First-principles data

| crystal | functional | q(Pt) (Hirshfeld, reactant 1) [e] | length of the reacting Cl–H bond in the second reactant [angstrom] | Mayer bond order of the reacting Cl-H bond in the second reactant | Cl Hirshfeld charge (reactant 2) [e] |
|---|---|---|---|---|---|
| Pt(CH2CHCH2)2 + HCl → PtH(CH2CHCH2)2Cl (gas phase, oxidative addition) | ωB97X-D3(BJ) | 0.27 | 1.28 | 0.99 | -0.13 |